Computed values

- tetragonal MoO2(100)/trirutile-type MgTa2O6(101) interface: r²SCAN+rVV10 (remark: this method failed a lab check: work of separation) work of separation per unit area 1.93 J/m²
- Ca2N–single-layer MoSSe (S side down) interface: r²SCAN+rVV10 with HSE06 band edges (remark: this method failed a lab check: a barrier's change between two contacts, against spectra) electron Schottky barrier 0.428 eV, hole Schottky barrier 1.519 eV
- La(001)/Hf-terminated orthorhombic perovskite-type SrHfO3(101) interface: r²SCAN+rVV10 interfacial distance 1.84 Å
- monolayer PtS2 on Pd(100): r²SCAN+rVV10 ideal work of separation (unrelaxed) 1.899 J/m², interlayer distance 2.028 Å, contact work function 5.172 eV, sheet-induced vacuum level shift 0.228 eV